r2SCAN meta-GGA predicts that tetragonal BaBiSe$_2$F (P4/nmm) (+1.5% uniaxial strain along [110]) (remark: doubtful: two programs disagree under PBEsol) has a directional harmonic mean hole mass ⟨1/m$_h$*⟩⁻¹ of 0.371 m₀.